| Formula | Symmetry | System | Functional | Result |
|---|---|---|---|---|
| Hf2ZrSe6 | P-3m1 | +2.4% biaxial strain in the (0001) plane, other dimensions held | PBE0 | calculated VBM–CBM gap 1.6 eV |
| TiVO$_4$ | I$\bar{4}$m2, tetragonal | - | PBEsol+U | net magnetic moment μ 0.2 μ_B/atom |